Task: estimate the HSE06 result for the ZnP$_{2}$N$_{4}$ (02$\bar{2}$1) surface (space group R$\bar{3}$) (terminated by P over N, P and ZnN$_{3}$, from the bulk band edges).
Answer: valence band maximum below the vacuum level 7.23 eV

Q: What does HSE06 give for the InSiSe$_{3}$ (0001) surface (space group P$\bar{3}$1m) (terminated by 3 Se over Si, from the bulk band edges)?
A: The valence band maximum below the vacuum level is 6.33 eV.

Q: What does HSE06 give for the (10-11) surface of quartz-type BAsO4 (space group P3121) (ending in half a plane of B over BO, from the bulk band edges)?
A: The valence band maximum below the vacuum level is 10.19 eV.

Task: estimate the r2SCAN result for the ZnSc$_{2}$O$_{4}$ spinel (111) surface (terminated by half a plane of Sc over Zn, from the bulk band edges).
Answer: valence band maximum below the vacuum level 4.44 eV

Q: What does HSE06 give for the (001) surface of MgCd$_{3}$Te$_{4}$ (magnesium cadmium telluride) (space group Amm2) (terminated by half a plane of Cd over 2 Te, from the bulk band edges)?
A: The valence band maximum below the vacuum level is 5.68 eV.

Task: estimate the r2SCAN+U result for the (010) surface of ScWO$_{4}$ (scandium tungsten oxide) (space group Cmmm) (terminated by O over ScWO$_{2}$, from the bulk band edges).
Answer: valence band maximum below the vacuum level 6.31 eV

Q: What does r2SCAN give for the (10-10) surface of Ce3BeCrS7 (space group P63) (ending in half a plane of Cr over S, S and CeS, from the bulk band edges)?
A: The valence band maximum below the vacuum level is 4.14 eV.

Task: estimate the HSE06 result for the (012) surface of Lu$_{3}$CuO$_{6}$ (lutetium copper oxide) (space group P$\bar{1}$) (terminated by O over O and LuO, from the bulk band edges).
Answer: valence band maximum below the vacuum level 7.30 eV

Task: estimate the r2SCAN result for the (0001) surface of BaRu$_{2}$O$_{6}$ (barium ruthenium oxide) (space group P$\bar{3}$1m) (terminated by half a plane of Ba over 3 O, from the bulk band edges).
Answer: valence band maximum below the vacuum level 3.09 eV

Task: estimate the r2SCAN+rVV10 result for the Cu$_{2}$Ga$_{2}$Te$_{3}$S (11$\bar{1}$) surface (space group C2) (terminated by GaTe over Te, from the bulk band edges).
Answer: valence band maximum below the vacuum level 4.91 eV

Q: What does r2SCAN+U give for the clinopyroxene NaGe$_{2}$VO$_{6}$ (100) surface (terminated by half a plane of NaV over O, from the bulk band edges)?
A: The valence band maximum below the vacuum level is 3.84 eV.

Task: estimate the HSE06 result for the (110) surface of Mg2HgCdS4 (space group I-42m) (ending in HgCdS2 over Mg2S2, from the bulk band edges).
Answer: valence band maximum below the vacuum level 7.03 eV

Task: estimate the r2SCAN result for the (101) surface of Sr7GeN6 (space group Pbcn) (ending in Sr over Sr and SrN, from the bulk band edges).
Answer: valence band maximum below the vacuum level 2.30 eV

Task: estimate the HSE06 result for the (010) surface of Sr2ScGaTe5 (space group Cmc21) (ending in half a plane of Te over Te, from the bulk band edges).
Answer: valence band maximum below the vacuum level 5.77 eV

Q: What does HSE06 give for the (011) surface of Ge(SeO3)2 (space group P21/c) (ending in O over Se and O, from the bulk band edges)?
A: The valence band maximum below the vacuum level is 8.66 eV.

Q: What does r2SCAN give for the (101) surface of Cu$_{2}$InO$_{4}$ (copper indium oxide) (space group I4$_{1}$/a) (terminated by O over InO, from the bulk band edges)?
A: The valence band maximum below the vacuum level is 5.72 eV.

Task: estimate the HSE06 result for the (110) surface of Ni$_{5}$O$_{6}$ (nickel oxide) (space group C2/m) (terminated by O over Ni, from the bulk band edges).
Answer: valence band maximum below the vacuum level 6.81 eV

Task: estimate the HSE06 result for the thortveitite-type YDS (110) surface (terminated by 2 O over Y, from the bulk band edges).
Answer: valence band maximum below the vacuum level 7.83 eV

Task: estimate the HSE06 result for the (11$\bar{2}$0) surface of thallium(I) arsenate (Tl$_{3}$AsO$_{4}$) (space group P6$_{3}$) (terminated by Tl over TlO, from the bulk band edges).
Answer: valence band maximum below the vacuum level 5.80 eV

Task: estimate the r2SCAN+U result for the (011) surface of Sr2InWO6 (space group P21/c) (ending in half a plane of In over O, from the bulk band edges).
Answer: valence band maximum below the vacuum level 3.58 eV

Task: estimate the r2SCAN result for the monoclinic praseodymium aluminum borate (11$\bar{1}$) surface (terminated by 2 O over O, Al, O and B$_{3}$O$_{2}$, from the bulk band edges) (remark: 4f levels left out).
Answer: valence band maximum below the vacuum level 7.49 eV

Q: What does r2SCAN give for the (01-11) surface of La2O2Se (space group P-3m1) (ending in O over La, from the bulk band edges)?
A: The valence band maximum below the vacuum level is 4.92 eV.

Q: What does HSE06 give for the (031) surface of RbLi6(BO3)2F (space group Pnma) (ending in 0.5 F (out of Li2B2O2F) over half a plane of Rb, 0.5 Li (out of 2 Li), 1.5 Li (out of 2 Li), half a plane of Rb, O, LiO, O, Li2B2O2F0.5 (out of Li2B2O2F) and LiO, from the bulk band edges)?
A: The valence band maximum below the vacuum level is 6.09 eV.

Task: estimate the r2SCAN+U result for the (111) surface of BaMgCoF$_{6}$ (barium magnesium cobalt fluoride) (space group C2/c) (terminated by F over F and Mg, from the bulk band edges).
Answer: valence band maximum below the vacuum level 6.33 eV